DFT results

compound & space group & method & result \\
\hline
ordered Ta$_{0.5}$Nb$_{0.5}$Mo & Fm$\bar{3}$m & r²SCAN & electrons per atom (filled shells, Ta 5d) 3.9; band centre from the Fermi level (filled shells, Ta 5d) -2.04 eV; electrons per atom (filled shells, Nb 4d) 4.2; band centre from the Fermi level (filled shells, Nb 4d) -2.09 eV; electrons per atom (filled shells, Mo 4d) 5.3; band centre from the Fermi level (filled shells, Mo 4d) -1.98 eV \\
Zr11Pt4Zn9 & Cmmm & r²SCAN & nearest neighbours (Zr–Pt) 2.70 Å; nearest neighbours (Zn–Zn) 2.78 Å; nearest neighbours (Pt–Zn) 2.83 Å; nearest neighbours (Zr–Zn) 2.85 Å \\
FePt$_{5}$P & P4/mmm & r²SCAN & mean Bader basin volume (Fe) 9.7 Å³; mean Bader basin volume (Pt) 16.8 Å³; mean Bader basin volume (P) 10.8 Å³ \\
MgInGa$_{3}$ & P2$_{1}$/c & r²SCAN & nearest neighbours (Ga–Ga) 2.59 Å; nearest neighbours (Mg–Ga) 2.78 Å; nearest neighbours (In–Ga) 2.86 Å \\